Compound & Space group & Case & Functional & Result & measured \\
\hline
rhombohedral RhBe₄B & No. 160 & - & PBE & formation energy -0.4 eV/atom & - \\
tetragonal TaBO₄ & No. 141 & - & r2SCANh & computed least direct gap 5.02 eV; density 8.06 g/cm³; energy above competing phases -75 meV/atom & density = 7.86 g/cm³ (behierite) \\
Th4UC5 & I4/m & - & r2SCAN & computed band gap 0.0 eV & - \\
Ni3Ti2O8 & C2/m & - & r2SCAN+U & largest atomic moment 1.67 μB; magnetisation 0.00 T; lead of parallel spins over the best other order -90 meV per magnetic atom & - \\
POBrF2 & Pnma & - & r2SCAN+rVV10 & formation energy -2.0 eV/atom & - \\
tetragonal RbBr₂Cl & No. 99 & - & r2SCAN+rVV10 & density 3.06 g/cm³; energy above competing phases 58 meV/atom; cohesive energy 2.39 eV/atom & - \\
rhombohedral Pb₃Ti₄F₁₈ & No. 148 & - & r2SCAN & density 5.05 g/cm³; energy above competing phases 69 meV/atom; cohesive energy 4.92 eV/atom & - \\
WB2 & Pmmn & - & PBE & magnetic moment 0.0 μB/atom & - \\
rhombohedral PaOF₃ & No. 155 & - & r2SCAN+rVV10 & formation energy -3.9 eV/atom & - \\
monoclinic SrTa₂O₆ & No. 15 & - & r2SCAN+rVV10 & magnetic moment 0.0 μB/atom & - \\
orthorhombic Na₃AuS₂ & No. 72 & - & DD-r2SCANH with spin-orbit coupling & excess of the least direct gap over the band gap by DD-r2SCANH 0.20 eV & - \\
monoclinic Cs₂Cr₂Cl₅F & No. 9 & - & r2SCAN+U+rVV10 & volume 25 Å³/atom & - \\
trigonal ZnMn₃O₄ & No. 156 & - & r2SCAN+U & largest atomic moment 4.00 μB; magnetisation 0.00 T; lead of parallel spins over the best other order -135 meV per magnetic atom & - \\
monoclinic Mo₂As₃ & No. 12 & - & r2SCAN & volume 17 Å³/atom & - \\
Si2P3H5 & R3 & - & r2SCAN & density 1.31 g/cm³; cohesive energy 3.16 eV/atom & - \\
Co2OCl2 & Fddd & - & r2SCAN+U & formation energy -1.0 eV/atom & - \\
rhombohedral Cs₂AuI & No. 166 & - & PBE & magnetic moment 0.0 μB/atom & - \\
cubic ScRh₃B & No. 221 & - & PBE & density 8.67 g/cm³; energy above competing phases -107 meV/atom; cohesive energy 6.27 eV/atom; states at Fermi level 0.73 per eV per atom & - \\
cubic K₂TeBr₆ & - & - & r2SCAN & electronic permittivity by r2SCAN 4.02 & - \\
tetragonal Li₂MnOSe & No. 127 & - & a test of r2SCAN's magnetic order (no splitting calculated) & mean altermagnetic splitting in HSE06 0.000 eV & - \\
tetragonal Ra₄BiAsO & No. 107 & - & the RPA on the volume (on PBEsol's orbitals) & volume by the RPA 38.23 Å³ per atom & - \\
tetragonal Lu₂AgH₂ & No. 139 & - & r2SCAN+D3 & formation energy -0.6 eV/atom & - \\
monoclinic La₂Ta₂N₅F & No. 8 & - & r2SCANh & volume 14 Å³/atom & - \\
monoclinic Mn₁₁SiO₂₄ & No. 3 & compare: mixture & LDA & volume in LDA 8.50 Å³ per atom; formation energy in LDA -2.028 eV per atom; largest moment on an atom in LDA 2.12 μB & - \\